Computed values

With HSE, we obtain for a near-interfacial (V_O + Cl) defect in the a-Al2O3/bixbyite In2O3(001) heterostructure (at a depth of 0.1 Å in amorphous Al2O3 from interface 1) (remark: one site in one model; a nearby site is lower; a lower state of another sort isn't counted; a lower structure may be missing; not checked against measurements) a passivation reaction energy (negative if exothermic) exchanging atoms with Cl2 molecules (Fermi level at mid-gap of bixbyite In2O3) of 0.57 eV and a passivation reaction energy (negative if exothermic) from HCl, releasing 1/2 H2 (Fermi level at mid-gap of bixbyite In2O3) of 1.55 eV.
Calculations on a polar o-phase (Pca21) ZrO2 (111) layer between two grounded Ir (111) contacts (6 cation monolayers, single-domain state, abrupt contacts to face-centred cubic Ir strained onto the film, P defined relative to centrosymmetric cubic fluorite) with PBEsol with a finer k-mesh on r2SCAN+rVV10 geometries (remark: the same calculation in r2SCAN+rVV10 missed its lab check; includes any change in the interface's bonding) yield a change in the electron barrier on polarization switching (pointing away from the electrode minus toward it) of -0.18 eV.
Calculations on a Ga atom (bonded to 5 O; 3.41 Å from the defect) at interstitial H (charge -1; as H on metal; nearest metals Ga at 1.5 Å, Ga at 2.9 Å, Ga at 2.9 Å, Ga at 3.0 Å and Ga at 3.3 Å) in non-crystalline Ga2O3 with r²SCAN (remark: such values missed their lab check; a learned potential made the glass; usually not the lowest form at this charge) yield a quadrupole coupling C_Q of ⁷¹Ga of 12.9 MHz and a field-gradient asymmetry η of 0.69.
With HSE06 on r2SCAN geometries, we obtain for an O atom (bonded to 3 In; to 3 In and 1 Zn without the defect; 3.89 Å from the defect) at interstitial H (charge -1; as a hydroxyl; nearest metals Zn at 2.4 Å, Zn at 2.5 Å, Ga at 2.5 Å, Ga at 2.5 Å and In at 2.8 Å) in non-crystalline InGaZnO4 (remark: such values missed their lab check; a learned potential made the glass; metals trap two of the electrons, and in HSE06 such forms are almost never as stable as charge +1) a quadrupole coupling C_Q of ¹⁷O of 4.36 MHz.
Calculations on pseudomorphic Rh on bare c-TaN(100) with r2SCAN+rVV10 (remark: this method missed its lab check on wetting; includes a change of the substrate itself; a form with a torn or sheared substrate is lower; a soft, vacancy-free slab, unlike the real crystal; the slab's layers can slide, which moves energies by 0.2 eV) yield an energy per atom to add monolayer 3 from the unstrained bulk metal of 0.09 eV.
With RPBE ΔSCF on r2SCAN+rVV10 geometries, we obtain for a Cl atom (bonded to Mo; one of 2 alike) of intact adsorbed MoO2Cl2 on Mo(110)-(2×1) with 0.5 ML of O in threefold hollow sites (surface coverage 0.89 nm⁻²) (remark: its lab check passed, but had no case like this; partly dissociated, with a bond stretched by over 18%) a core-level Cl 2p3/2 binding energy (from the Fermi level, calibrated to one measured line) of 198.01 eV.
With r2SCAN on HSE06 geometries, we obtain for a Ta interstitial (Ta_i) in β-silicon nitride in P6_3/m (charge +2, spin 3/2, about S6 symmetry, nucleus: Si with 4 N at 1.70 to 1.78 Å, 2.85 Å from the atom with the most spin, mean of 6 alike) (remark: the isotropic part lacks core polarization) an isotropic ²⁹Si hyperfine coupling a of -1.52 MHz and an axial ²⁹Si hyperfine coupling b (A∥ = a + 2b) of -0.51 MHz.
Calculations on wurtzite Al0.67Sc0.33N in which Si replaces 2.08% of the cations and C replaces 2.08% of the anions (stress-free, Al31Sc16SiCN47 SQS supercell, one configuration) with r2SCAN+rVV10 yield a mean Born effective charge of N (perpendicular to c) of -2.77 e, a mean Born effective charge of N (along c) of -2.93 e, a mean Born effective charge of C (perpendicular to c) of -2.83 e and a mean Born effective charge of C (along c) of -3.34 e.
With harmonic transition-state theory on r2SCAN+rVV10//rev-vdW-DF2, we obtain for the reaction RuO(OH)* → RuO* + OH* on Ru(10-15) (remark: the same calculation in rev-vdW-DF2 missed its lab check on barriers; the barrier may be too low, as DFT didn't follow the whole path) a log10 of the forward rate constant in s⁻¹ (200 °C) of 9.7, a log10 of the forward rate constant in s⁻¹ (300 °C) of 10.2, a log10 of the forward rate constant in s⁻¹ (400 °C) of 10.6 and a log10 of the backward rate constant in s⁻¹ (300 °C, per site at unit coverages) of 5.9.
With r2SCAN+rVV10//rev-vdW-DF2, we obtain for the reaction Co(iPr-dad)2(g) + SiH4(g) → CoSi(s) + 2 CH3CH(CH3)NCCHNC(CH3)CH3(g) + 4 H2(g) (iPr-dad: 1,4-diisopropyl-1,4-diazabutadiene) (remark: this method missed its lab check, putting depositions too far uphill) an electronic reaction energy of 3.12 eV, a reaction free energy with each gas at 1 bar (200 °C) of -0.36 eV, a reaction free energy with each gas at 1 bar (300 °C) of -0.96 eV and a reaction free energy with each gas at 1 bar (400 °C) of -1.57 eV.
Calculations on an O atom (neighbours In at 2.08 Å (which has 6 O), In at 2.10 Å (5 O), In at 2.10 Å (5 O)) in amorphous indium gallium zinc oxide with an atomic ratio of In:Ga:Zn = 3:1:2 (pristine structure from quench run 4, 1 eV line broadening, absolute energy scale set by the measured peak of ZnO) with r2SCAN with half a core hole (remark: such values missed their lab check; a learned potential made the glass) yield an onset of the O K-edge absorption (where the cross-section reaches 0.25 Mb) of 530.73 eV, a centroid of the O K-edge absorption (over 528 to 548 eV) of 538.48 eV, a peak energy of the O K-edge absorption (1st of 3 peaks) of 532.3 eV, a peak energy of the O K-edge absorption (2nd of 3 peaks) of 535.1 eV and a peak energy of the O K-edge absorption (3rd of 3 peaks) of 539.6 eV.
Calculations on HfCl4 adsorbed on bare Re(0001) (coverage 0.95 per nm², intact) with r2SCAN+rVV10 (remark: this method missed its lab check) yield an adsorption energy (negative if bound) of -2.60 eV.
Calculations on Ru_Mo defect 1.2 Å beneath the Si-terminated hexagonal MoSi2(10-11) surface with rev-vdW-DF2 yield a height of Ru above the clean surface's top atoms of -1.33 Å, a displacement of Ru from the lattice site of 0.13 Å, a distance from Ru to the nearest Si of 2.41 Å, a Bader charge of Ru of -0.77 e and a largest displacement of a host atom of 0.10 Å.
With PBEsol (partly with r2SCAN force constants) + T-matrix and Boltzmann transport, we obtain for a Na dopant on a C site (Na_C) in 4H-silicon carbide in P6_3mc (4H crystal, +3 charged defect, Na relaxes away from the C h-site, interstitial-like with an adjacent vacancy, no scattering by free electrons or holes, direction-averaged) (remark: the same calculation in r2SCAN missed its lab check on dopants that give free carriers; the defect's scattering is probably a little low; from a small supercell, whose images affect the defect strongly; rough, as a distortion around the defect is nearly unstable) a threshold defect concentration (lowering the lattice thermal conductivity at 300 K by 10%) of 1.6e+18 cm⁻³ and a threshold defect concentration (lowering the lattice thermal conductivity at 300 K by 50%) of 2.9e+19 cm⁻³.
Calculations on an isolated pair of neutral Al and Co atoms (lowest electronic state found) with scalar-relativistic r2SCAN yield a highest occupied orbital energy (0.15 Å apart) of -4.17 eV, a highest occupied orbital energy (0.2 Å apart) of -4.17 eV, a highest occupied orbital energy (0.25 Å apart) of -2.95 eV, a highest occupied orbital energy (0.3 Å apart) of -5.67 eV, a highest occupied orbital energy (0.35 Å apart) of -5.50 eV and a highest occupied orbital energy (0.4 Å apart) of -5.18 eV.
Calculations on gaseous ZnEt(OH) (name: ethyl(hydroxo)zinc) with binary-encounter-Bethe (BEB) theory on Hartree-Fock orbitals with an ωB97M-V threshold (remark: not checked against measurements) yield a total electron-impact ionization cross section at 100 eV of 9.87 Å², a total electron-impact ionization cross section at 200 eV of 8.35 Å², a total electron-impact ionization cross section at 500 eV of 5.30 Å² and a total electron-impact ionization cross section at 1000 eV of 3.35 Å².
With HSE, we obtain for substrate-free 1L 2H-MoTe2 containing an intralayer Li interstitial (remark: the defect holds the carrier little better than the perfect sheet does; such values missed their lab check) a transition level above valence band (-1/-2) of 1.84 eV, a transition level below conduction band (-1/-2) of -0.27 eV and a transition level relative to the vacuum level (-1/-2) of -3.37 eV.
Calculations on Al(C2H5)2F adsorbed on the Al/Co-terminated CoAl(110) surface with r2SCAN+rVV10//rev-vdW-DF2 (remark: the same calculation in rev-vdW-DF2 missed its lab check; some starts fell apart, so it may be short-lived; the slab's lower magnetic state isn't used) yield an adsorption energy (negative if bound) of -2.10 eV and a formation energy (against Al(s), CH4(g), HF(g) and H2(g)) of -0.28 eV.
With r2SCAN+rVV10, we obtain for lone K atom on a free-standing 1H-MoS2 sheet, one layer thick, with Re substituting for one Mo (remark: this method missed its lab check) a binding energy (at its deepest site, against the free atom, positive if bound) of 2.13 eV, an energy relative to the free atom (at the transition state for passing through) of 8.25 eV, an energy relative to bulk K (at its deepest site) of -1.21 eV, an energy relative to bulk K (at the transition state for passing through) of 9.17 eV, an energy relative to an adatom on the pristine sheet (at its deepest site) of -0.19 eV and an energy relative to an adatom on the pristine sheet (at the transition state for passing through) of 10.19 eV.
Calculations on one Ar atom in SiOCN glass (H atomic fraction 11%, model stoichiometry Si40O40N18C10H14) (at one cell's bottleneck, in a ring of 11 Si, 2 C, 2 N and 7 O atoms, centred 2.28 Å from the nearest atom of the undisturbed glass, closest contact Ar to H 2.42 Å, at the transition state) with r2SCAN+rVV10 (remark: the glass is a bond-switching model) yield a harmonic wavenumber of the guest with the glass held still (highest mode) of 180 cm-1 and a harmonic wavenumber of the guest with the glass held still (2nd highest mode) of 140 cm-1.
With HSE, we obtain for monoclinic (P21/c) HfO2 with Sc on 3.12% of the cation sites and F on 1.56% of the anion sites (stress-free, one quasi-random Hf31ScO63F cell) (remark: not checked against measurements) a mean optical permittivity of 4.23.
With detailed balance with unit sticking on rev-vdW-DF2, we obtain for HCN on the (211) surface of rhodium (remark: this method missed its lab check on binding energies) a log10 of the desorption rate constant in s⁻¹ (200 °C) of -6.2, a log10 of the desorption rate constant in s⁻¹ (300 °C) of -2.2 and a log10 of the desorption rate constant in s⁻¹ (400 °C) of 0.7.
With LAK on r2SCAN geometries, we obtain for an O atom (bonded to 2 In and 2 Zn at 1.95 to 2.16 Å) in non-crystalline In-Zn oxide of metal composition In:Zn = 5:1 (pristine, quenched model 2) (remark: such values missed their lab check; a learned potential made the glass) a quadrupole coupling C_Q of ¹⁷O of -3.37 MHz.
With RPBE//rev-vdW-DF2, we obtain for the reaction AlH(N(CH3)2)* → AlH* + N(CH3)2* on Al-terminated Al3Ti(110) an activation barrier from the adsorbed reactant of 0.78 eV.
With ωB97M-V//ωB97X-D3(BJ), we obtain for the gas-phase dissociative ionization e⁻ + W(O)H → WO + H⁺ + 2 e⁻ (remark: not checked against measurements; a ground state's spin is unsure) a thermochemical threshold energy at 0 K of 16.12 eV.
With HSE, we obtain for single hydrogen atom at an oxygen vacancy site in amorphous In-Ga-Zn oxide, cation ratio In:Ga:Zn = 3:1:1 (mean over 4 sites with 3 In around the site, Fermi level at the conduction band minimum, against ½O2 and ½H2) (remark: a learned potential made the glass; not checked against measurements; some of its traps are shallow in r2SCAN, and may ionise in a larger cell) a formation energy (charge -1) of 4.60 eV.
Calculations on the gas-phase dissociative electron attachment e⁻ + Ir(PF3)4 → Ir(PF3)3⁻ + PF3 with B2GP-PLYP-D3(BJ)//ωB97X-D3(BJ) (remark: not checked against measurements) yield a thermochemical threshold energy at 0 K of -1.53 eV.
With LDA on r2SCAN+rVV10 geometries, we obtain for a zero-bias junction of FE ZrO2(001) (Pca2_1) with Hf-terminated HfN(111) on both sides (8 cation monolayers, rocksalt HfN epitaxially strained to the ferroelectric, atomically sharp interfaces, monodomain, P referenced to the Fm-3m fluorite phase) (remark: the same calculation in HSE06 missed its lab check; a band edge is near the Fermi level in r2SCAN+rVV10, so carriers may spill into the film) an electron barrier (interface that the polarization points away from) of 0.74 eV, an electron barrier (interface that the polarization points toward) of 0.18 eV, a hole barrier (interface that the polarization points away from) of 3.07 eV and a hole barrier (interface that the polarization points toward) of 3.63 eV.
Calculations on the reaction SnH4(g) → SnH3* + H* (dissociative adsorption) at two neighbouring rebonded atoms at a step's foot (bare Si and bare Si) on clean Si(001)-(2×1) terraces separated by rebonded SB steps (4.73 nm² surface cell) with HSE06-D3(BJ)//r2SCAN+rVV10 (remark: not checked against measurements; a structure isn't fully relaxed; the steps were kept buckled, though a level form with spins is lower in some methods) yield a reaction energy (from the separated reactants to the product) of -2.83 eV.
Calculations on the gas-phase electron-impact dissociative ionization AlH(OH2) + e⁻ → H2O⁺ + AlH + 2e⁻ with ωB97M-V//ωB97X-D3(BJ) (remark: not checked against measurements; a structure keeps a stray imaginary mode) yield a thermochemical threshold energy at 0 K of 12.84 eV.
With r2SCAN+rVV10, we obtain for a single B adatom on Ir(111) (remark: not checked against measurements) an adsorption energy from the free atom (negative if bound) of -6.656 eV.
Calculations on the reaction Al* + F* + Sn(acac)2(g) → Al(acac)* + SnF(acac)(g) at a top Al atom (originally bonded to 2 O and 2 F) on amorphous Al2O3 with 7.2 F per nm² (1.11 nm² cell) with rev-vdW-DF2//r2SCAN+rVV10 (remark: not checked against measurements; one patch of a glass that a learned potential made; the surface is metastable, as it has a lower form) yield a reaction energy of the ligand's uptake of -0.86 eV.